Computed values

| crystal | system | theory | remark | intrinsic-atomic-orbital (IAO) charge of O (ground state) [e] |
|---|---|---|---|---|
| HfO2/SiO2 on Si(001) (model 2) | O atom (bonded to 2 Si at 1.64 to 1.65 Å with an angle of 152°; 1.6 Å from the defect's centre; 0.1 Å into the Si from the Si/SiO2 interface at the channel's lower face) at a Si dangling bond (backed by two Si and one O) (charge 0; spin moment 1 μB; 0.6 Å into the Si from the Si/SiO2 interface at the channel's lower face) in a stack | hybrid DFT (HSE06) | one small model of the interface | -0.89 |
| amorphous SiO₂ with a monoclinic HfO₂(001) overlayer | O atom (bonded to 1 Si at 1.63 Å and 1 Hf at 1.97 Å with an angle of 137°; bonded to the added Hf; 2.4 Å into the amorphous SiO2 from the interface) at interstitial Hf (charge +2; 1.0 Å into the amorphous SiO2 from the interface) in a stack | hybrid DFT (HSE06) | one small model of the interface; includes a wider rearrangement of the stack; atoms move off their sites | -0.81 |